| crystal | system | method | remark | E_t − E_v (+1/0), Si [eV] |
|---|---|---|---|---|
| a regular Si-Si bond with added H and F near the interface of SiO2 on Si(001) (model 3) | 1.6 Å into the Si from interface 1 | HSE06 | one site in one model; one charge is only metastable; the defect moves or rebonds away from this site; its depth differs with its charge; this method missed its lab check | -0.34 |